Calculated properties

Formula	Space group	Case	Functional	Remark	Energy of substitution [eV]
Ba$_{2}$Pd$_{3}$AuIn$_{4}$	C222, #21	Sr$_\text{Ba}$ center, substituted fraction x = 1/6	MS-PBEl	doubtful: it includes the strain energy of another functional's geometry	-0.01
tetragonal yttrium dicarbide	I4/mmm, #139	O$_\text{C}$ center, substituted fraction x = 1/16	SCAN+rVV10	doubtful: it includes the strain energy of another functional's geometry	-2.49